Computed values

Q: What does ωB97X-D3(BJ) give for gaseous InClBr2 (name: dibromochloroindium)?
A: The mode 1 harmonic frequency (6 modes sorted low to high) is 64 1/cm, the mode 2 harmonic frequency (6 modes sorted low to high) is 82 1/cm, the mode 3 harmonic frequency (6 modes sorted low to high) is 90 1/cm, the mode 4 harmonic frequency (6 modes sorted low to high) is 249 1/cm, the mode 5 harmonic frequency (6 modes sorted low to high) is 307 1/cm and the mode 6 harmonic frequency (6 modes sorted low to high) is 398 1/cm.

Q: What does RPBE//r2SCAN+rVV10 give for H-adsorbed Ni(111) (θ = 4.8 H/nm², initially adsorbate-free surface) (simulation cell with a 0.62 nm² cross-section parallel to the surface) (remark: its electronic state is in doubt; r2SCAN+rVV10 missed its lab check on level shifts)?
A: The work function (WF) is 4.96 eV and the work function change relative to the unmodified surface is 0.04 eV.

Q: What does PBEsol (partly with r2SCAN force constants) + T-matrix and Boltzmann transport give for hafnium replacing aluminum in zincblende AlAs (space group F-43m, No. 216) (charge state +1, free-carrier scattering neglected, defect concentration 1 × 10²⁰ cm⁻³) (remark: the same calculation in r2SCAN missed its lab check on dopants that give free carriers; the defect's scattering is probably a little low)?
A: The lattice thermal conductivity at room temperature with defect scattering from force-constant changes only is 33.9 W/m·K.

Task: estimate the B2GP-PLYP-D3(BJ)//ωB97X-D3(BJ) result for the gas-phase dissociation SiMe2(NH2)2 → SiMe2(NH2) + NH2 (remark: not checked against measurements).
Answer: bond dissociation energy at 0 K 4.62 eV

Task: estimate the LAK on r2SCAN geometries result for an O atom (bonded to 1 In and 3 Zn; 3.33 Å from the defect) at an O vacancy holding one H (charge +1; as H on metal; the missing O was bonded to 4 Zn; nearest metals Zn at 1.9 Å, Zn at 2.1 Å, Zn at 2.4 Å, Zn at 2.8 Å and Zn at 2.9 Å) in amorphous oxide with a metal composition of In:Ga:Zn = 1:1:4 (remark: such values missed their lab check; a learned potential made the glass).
Answer: C_Q (e²qQ/h) of ¹⁷O -3.03 MHz

Task: estimate the RPBE//r2SCAN+rVV10 result for the reaction O-H* + O-Zr(NEtMe)3* → (O)2Zr(NEtMe)2* + HNEtMe (later ligand exchange; following O-H* + Zr(NEtMe)4 → O-Zr(NEtMe)3* + HNEtMe; the grafted Zr is bonded to one O of the surface) on amorphous SiO2 with 4.1 OH per nm² (1.45 nm² cell) (remark: not checked against measurements; one patch of a glass that a learned potential made).
Answer: overall reaction energy to separated products, best site found -0.76 eV

Task: estimate the r2SCAN-D4//ωB97X-D3(BJ) result for the gas-phase dissociative electron attachment e⁻ + Zr(NMe2)(OH) → Zr(OH) + NMe2⁻ (remark: not checked against measurements; a ground state's spin is unsure).
Answer: thermochemical threshold at 0 K 3.33 eV

Q: What does HSE give for Sn substituting for Ga in free-standing monolayer GaSe (remark: a lower bound, as the guest's own compounds aren't counted; not checked against measurements)?
A: The neutral-state formation energy at Ga-rich chemical potentials, with alpha-phase tin as the Sn source is 1.89 eV and the neutral-state formation energy at Se-rich chemical potentials, with alpha-phase tin as the Sn source is 0.47 eV.